First-principles data

Compound, System, Functional, Remark, EA_vert [eV], Adiabatic electron affinity (EA_a) [eV], Vertical detachment energy of the anion [eV]
gaseous Rh(CO)(PMe3), name: carbonyl(trimethylphosphine)rhodium, ωB97M-V//ωB97X-D3(BJ), "not checked against measurements; unsure, as CCSD(T) disagrees", 0.42, 0.78, 1.41